First-principles data

tetragonal ordered NaGa0.5Al0.5O2 in I-4 was studied in DFT (PBEsol), where its volume equals 13 Å³/atom.
Neutral antisite S on the Pt sublattice (S_Pt) (next to 3 S and 3 Se) in monoclinic SnPt3S4Se4 in Cm (36-site supercell) was studied in HSEsol, where its computed widest gap near the Fermi level equals 0.712 eV and its computed gap between filled and empty levels equals 0.712 eV.
Within r2SCAN meta-GGA, the (001) facet of orthorhombic Ti2As in Pnma (thickness t = 4.1 Å) is found to have a work function of 4.0 eV.
Within rev-vdW-DF2, a (100)-oriented film of BaCoNiP2 (about 8 Å thick, with strontium in place of the outermost barium) is found to have a density of states within about 0.2 eV of the Fermi level of 0.626 states/eV per atom.
Within HSE06 hybrid DFT, a neutral vacant P site (Va_P) in rhombohedral BaHfP2 in R-3m (28-site supercell) is found to have a density of states within about 0.4 eV of the Fermi level of 0.277 states/eV per atom.
The (100) surface of SrCuMnGe2 in I-4m2 (8.4 Å film) was studied in HSE06 hybrid DFT, where its magnetic moment equals 0.8 μB/atom.
A substitutional As impurity at the C site (As_C) in tetragonal Al2CS in P-4m2 (substituted fraction x = 1/8) was studied in r2SCAN meta-GGA, where its lattice constant a equals 3.500 Å, its lattice constant c equals 5.165 Å, its mean distance from the doped site to its 4 nearest neighbours equals 2.377 Å and its change in volume per atom equals 4.299 %.
Within r2SCAN meta-GGA, a neutral vacant B site (Va_B) in hexagonal CaCo3B2 in P6/mmm (vs. pure elements, 36 atoms/cell) is found to have a formation energy of 2.2 eV.